crystal; system; theory; remark; result
Lu on SiGe(110); -; r²SCAN with HSE06 band edges; -; "electron Schottky barrier 0.48 eV; hole Schottky barrier 0.56 eV"
Pnma MoO3(100) on Pnma BaI2(100); -; r²SCAN+rVV10 with HSE06 band edges; -; "valence-band edge of MoO₃ above that of BaI₂ -1.83 eV; conduction-band edge of MoO₃ above that of BaI₂ -2.52 eV"
Fm-3m Rh(100)/I4mm BaSrTi₂O₆(110) [perovskite (100)] interface; -; r²SCAN+rVV10 with HSE06 band edges; this method failed a lab check: a barrier's change between two metals on one substrate; "electron Schottky barrier 0.54 eV; hole Schottky barrier 2.76 eV"
aluminum replacing silicon at the interface between type-B NiSi₂(111) and Si(111); 1.95×10¹⁴ cm⁻²; r²SCAN; "the Fermi level reaches a band edge; an idealized interface; this method failed its lab check"; "electron SBH 0.74 eV; barrier height for hole injection from the contact 0.04 eV"
Mg(0001) on Al-ended Ti2AlC(0001) (211 MAX structure); -; r²SCAN+rVV10; -; "interfacial work of separation 1.59 J/m²; metal–substrate work of adhesion W_a (not exceeding 2σ_metal) 1.33 J/m²; contact angle θ 0 °; equilibrium interfacial distance d_0 2.48 Å"
TiPt8 on AlP(001); -; r²SCAN with HSE06 band edges; this method failed its lab check; "electron Schottky barrier 0.95 eV; hole Schottky barrier 1.31 eV"
interface between CuAl and Ge(001); -; r²SCAN with HSE06 band edges; this method failed its lab check; "electron Schottky barrier 0.48 eV; hole Schottky barrier 0.17 eV"
Cm ScAl3N4(010) [wurtzite (11-20)] on C2/m NiPS3(001); -; r²SCAN+rVV10; -; "interfacial work of separation 0.40 J/m²; shortest interatomic distance across the interface 2.94 Å; interfacial dipole shift -0.12 eV"
Pm-3m RbAu(110)/P2₁/c HfO₂(10-1); -; r²SCAN+rVV10; -; "interfacial work of separation 0.87 J/m²; shortest interatomic distance across the interface 2.63 Å; interfacial dipole shift -1.13 eV"
CdTa/amorphous ZrO₂; -; r²SCAN with HSE06 band edges; "a learned potential made the glass; doubtful"; hole Schottky barrier 4.066 eV
interface between ErPt₂ and O-terminated diamond(001); -; r²SCAN; -; areal energy density of the interface -3.42 J/m²
interface between ScAs and AlGaN₂(0001); -; r²SCAN with HSE06 band edges; this method failed its lab check; "electron Schottky barrier 2.16 eV; hole Schottky barrier 2.02 eV"